DFT results

Within r2SCAN+rVV10, hexafluorobutadiene adsorbed on bare monoclinic HfO2(-111) (coverage 0.76 per nm², reacted: split into C4F5 (on Hf and O) and F (on Hf), 1 C-F bond opened) (remark: not checked against measurements; other products may be lower) is found to have an adsorption energy with surface reaction, referenced to the gas-phase molecule (exothermic negative) of -2.99 eV.
Ir3Si (I4/mcm) was studied in DFT (r2SCAN), where its lattice constant a equals 5.245 Å and its cell parameter along the c axis equals 7.980 Å. Experiment gives it a = 5.222, c = 7.954 Å (U3Si type).
Fe on Si's site in beta-Si3N4 (P63/m) (charge -1, spin 5/2, about Cs symmetry, nucleus: Fe with 4 N at 1.89 to 1.90 Å, part of the defect and with the most spin) was studied in hybrid DFT (HSE06) (remark: transition-metal guests' couplings missed their lab check; the orbital term is left out, and may be large), where its isotropic component of the ⁵⁷Fe A tensor equals -15.1 MHz and its axial component T of the ⁵⁷Fe hyperfine tensor (A∥ = a_iso + 2T) equals 0.23 MHz.
Within DFT (r2SCAN), an O atom (bonded to 3 In; 3.01 Å from the defect) at an O vacancy (charge 0; the missing O was bonded to 2 In and 1 Ga; nearest metals In at 1.5 Å, Ga at 1.9 Å, Zn at 3.0 Å, In at 3.1 Å and Ga at 3.4 Å) in reduced-density amorphous InGaZnO4 (ρ = 4.75 g cm⁻³) (remark: such values missed their lab check; a learned potential made the glass; includes a lasting rearrangement of the glass) is found to have a ¹⁷O quadrupolar coupling constant C_Q of 4.42 MHz and an electric field gradient asymmetry parameter of 0.79.
Within r2SCAN+rVV10, (benzene)(1,3-cyclohexadiene)ruthenium adsorbed on Si0.5Ge0.5(100)-(2×1), with one H on each dimer atom (molecular adsorption, coverage 0.82 nm⁻²) (remark: one random arrangement of the alloy; at best metastable, as a reacted form is lower in r2SCAN+rVV10) is found to have a minimum non-bonding separation of adsorbate Ru from surface H of 3.21 Å, a largest change in Ru-C bond length on adsorption of 0.039 Å and a maximum adsorption-induced C–C bond length change of -0.015 Å.
Within hybrid DFT (HSE06), amorphous indium gallium zinc oxide (In:Ga:Zn = 2:3:1 in atomic ratio) with interstitial hydrogen (mean over 9 sites with 1 In + 1 Ga around the site, Fermi level at the conduction band minimum, against ½H2) (remark: a learned potential made the glass; not checked against measurements) is found to have an energy of formation at charge -1, taking only the hydride form for charge -1 of 1.05 eV.
Within CCSD(T)//ωB97X-D3(BJ), gaseous Rh(OH) (name: hydroxorhodium) (remark: not checked against measurements; a ground state's spin is unsure) is found to have an adiabatic ionization potential of 8.37 eV and an EA_adiab of 1.12 eV.
O* + NH2* → OH* + NH* on Al-terminated θ-CuAl2(001) was studied in rev-vdW-DF2 (remark: the saddle has no imaginary mode on a rigid slab), where its TS N···H distance (bond cleavage) equals 1.94 Å, its H-O bond length in the transition state (forming bond) equals 0.99 Å, its transition-state net Bader charge of the adsorbate equals -2.50 e and its change in forward activation energy on including zero-point energy equals -0.06 eV.
Within optB88-vdW//r2SCAN+rVV10, the reaction Hf(NO3)4 → HfN4O12* (with its ring open) at a full inhibitor layer of aniline (bound by aniline → C6H6N* + ½ H2; 1.9 per nm²) on bare ruthenium(0001) (supercell area of 1.57 nm²) (remark: not checked against measurements; from a constrained structure, not a true saddle) is found to have a transition-state level, with the zero of energy at the separated reactants of -3.29 eV and a ΔE‡ (from the adsorbed state) of -0.03 eV.
Mn migration by the vacancy mechanism in Nb (Im-3m) (path: the lowest for long-range travel, on Nb's site, paired with a vacancy of Nb) was studied in DFT (r2SCAN) (remark: an unconfirmed saddle; the same calculation in PBEsol missed its lab check), where its lowest principal value of the migration dipole tensor, P_saddle − ⟨P_ground⟩ with the ground state averaged over its orientations (positive when it dilates the lattice) equals -3.1 eV, its intermediate principal value of the saddle-point elastic dipole tensor relative to the orientation-averaged ground state (positive = expansive) equals 6.5 eV and its largest eigenvalue of ΔP_ij = P_ij(saddle) − ⟨P_ij(ground state)⟩ averaged over orientations (positive for lattice expansion) equals 6.5 eV.
TlCu6S4 (I4/mmm, tetragonal) (relaxed using the r2SCAN functional) was studied in PBEsol + Boltzmann transport with a constant relaxation time (remark: the same calculation in r2SCAN missed its lab check on Hall coefficients for a constant mean free path; so anisotropic that a polycrystal's value can lie far from the mean), where its 295 K ordinary Hall coeff. (low field, B along a, − for electrons, + for holes) equals 2.77 ×10⁻¹⁰ m³/C, its ordinary Hall resistivity per unit field ρ_H/B at 295 K for weak B along c (negative for electron-like conduction) equals 4.68 ×10⁻¹⁰ m³/C and its directional mean of the ordinary Hall coefficient for ω_cτ ≪ 1 at 295 K (R_H < 0 for electrons) equals 3.40 ×10⁻¹⁰ m³/C.
Within TASK, a Si vacancy with added H near the interface of SiO2 on the polar faces of 4H-SiC (d = 3.2 Å into 4H-SiC, interface 1: SiO2/Si-face 4H-SiC(0001)) (remark: one site in one model; the passivant doesn't stay bonded at the defect; the defect moves or rebonds away from this site; the same calculation in HSE06 missed its lab check) is found to have a (+3/+1) charge transition level above the VBM of 4H-SiC of 0.03 eV.
Within ωB97M-V/SMD//B3LYP-D4 with no outer waters, the aqueous conversion of [Zn(C4H4O6)(H2O)5] (octahedral, singlet, ligand bound by 1 carboxyl O, protonated at alcohol O ×2) to [Zn(C4H4O6)(H2O)4] (octahedral, singlet, ligand bound by 2 carboxyl O, protonated at alcohol O ×2) (balanced by liquid water; ligand, in any protonation state: L-tartrate) (remark: not checked against measurements) is found to have a standard Gibbs free energy change at 25 °C of 1.0 kJ/mol.
Ge on Si's site next to N on O's site in alpha-quartz SiO2 (P3221) (charge +1, spin 1, about C1 symmetry, nucleus: O with 1 Si at 1.63 Å and 1 Ge at 1.70 Å, 2.89 Å from the atom with the most spin) was studied in hybrid DFT (HSE06), where its oxygen-17 hyperfine interaction tensor eigenvalue closest to zero equals 1.92 MHz, its intermediate-magnitude principal value of the ¹⁷O hyperfine tensor equals 2.59 MHz, its largest-magnitude principal value of the ¹⁷O hyperfine tensor equals -3.62 MHz and its core-polarisation term of the isotropic ¹⁷O HFCC equals 1.62 MHz.
*Al(C2H5)3 decomposition to *Al(C2H5)2 + *C2H5 over the Al-terminated (100) facet of RuAl already covered by 15.8 O adatoms per nm² (A = 1.07 nm²) was studied in harmonic transition-state theory on r2SCAN+rVV10//rev-vdW-DF2 (remark: the same calculation in rev-vdW-DF2 missed its lab check on clean surfaces' barriers; the surface itself rearranges; an adsorbed state may be short-lived; it may split as it lands; may include a further rebuilding of the surface; may be too fast, as any rise to the separated fragments isn't counted), where its log10 of the forward rate constant in s⁻¹ at 200 °C equals 10.7, its log10 of the forward rate constant in s⁻¹ at 300 °C equals 11.0 and its log10 of the forward rate constant in s⁻¹ at 400 °C equals 11.2.
Ti single atom on defective free-standing 1H-MoTe2 monolayer with one missing Mo atom (adatom at its binding site) was studied in r2SCAN+rVV10, where its Bader partial charge of titanium equals 1.21 e, its Hirshfeld spin population of Ti, N↑ − N↓ equals 1.22 μ_B, its net spin moment equals 2 μ_B and its r_min(Ti–Te) equals 2.56 Å.